Computed values

NbTe$_{3}$ in Cmcm, atomically thin sheet, 2-layer-thick film by r2SCAN → density of states within about 0.2 eV of the Fermi energy 0.414 states/eV per atom
(11$\bar{2}$0) ScPdGa surface in P$\bar{6}$m2, slab thickness = 6.5 Å by HSE06 → density of states within about 0.2 eV of the Fermi energy 0.688 states/eV per atom
Mg4ZnIn5 in P4/mmm, (101) surface, 12.6 Å film by LDA (remark: doubtful) → density of states within about 0.2 eV of the Fermi energy 0.394 states/eV per atom
(100) Hf$_{2}$Zr$_{3}$Rh$_{3}$ surface in Immm, slab thickness = 5.1 Å by HSE06 → density of states within about 0.2 eV of the Fermi energy 0.502 states/eV per atom
Co$_{7}$Cu in Imm2 by PBEsol → density of states within about 0.2 eV of the Fermi energy 0.918 states/eV per atom, near-E$_{F}$ spin polarization -65.64 %, G$_{Hill}$ 103.6 GPa, Hill-averaged Young's modulus 270.6 GPa, maximum local spin moment 1.665 μB, polycrystalline Poisson's ratio ν (Hill average) 0.306
BaRhPdSb$_{2}$, (100)-oriented film, ~9 Å thick, indexed on the ordered crystal's axes by r2SCAN → density of states within about 0.2 eV of the Fermi energy 0.646 states/eV per atom
(100) LaSc$_{2}$Ga$_{4}$ surface in Immm, slab thickness = 4.1 Å by r2SCAN → density of states within about 0.2 eV of the Fermi energy 1.263 states/eV per atom
Y$_{2}$HfGa$_{2}$ in P4/mbm by r2SCAN (remark: doubtful) → density of states within about 0.2 eV of the Fermi energy 0.619 states/eV per atom